Simulation summary

formula	symmetry	case	theory	result
Pb3Hf2SnO9	P3m1	P substituting for O (site 2 of 3), 1 in 18	PBEsol	computed highest occupied to lowest unoccupied eigenvalue gap 0.000 eV
wurtsalt ZnZrN2	-	point defect Si_N (6-fold site), sublattice concentration 1/18	evGW@r2SCAN	computed highest occupied to lowest unoccupied eigenvalue gap 0.766 eV
Ge1 Se3 Sn2	P3m1, no. 156	point defect V_Se[0] (site 3 of 3), 24-atom host supercell	HSE06	computed highest occupied to lowest unoccupied eigenvalue gap 0.000 eV
Ge2 Si13 Sn1	P-42m, no. 111	point defect V_Si[0] (site 2 of 4), 32-atom host supercell	HSE06	computed highest occupied to lowest unoccupied eigenvalue gap 0.000 eV
As2 Ga3 In3 Sb4	P3m1, no. 156	point defect V_In[0] (site 1 of 3), 36-atom host supercell	PBEsol	computed highest occupied to lowest unoccupied eigenvalue gap 0.000 eV
Al7 As1 P2 Sb4	R3m, no. 160	point defect Sn_Sb (site 1 of 4), sublattice concentration 1/16	HSE06	computed highest occupied to lowest unoccupied eigenvalue gap 0.000 eV
zinc-blende gallium nitride	F-43m, no. 216	point defect Cr_Ga, 12.5% Cr substitution	LDA (VWN)	computed highest occupied to lowest unoccupied eigenvalue gap 0.000 eV
AgCu2PS4	Pmn21	Pt substituting for Cu, 1 in 8	HISS	computed highest occupied to lowest unoccupied eigenvalue gap 1.761 eV; total spin moment ms of the cell 1 Bohr magnetons; maximum site-projected spin moment 0.502 Bohr magnetons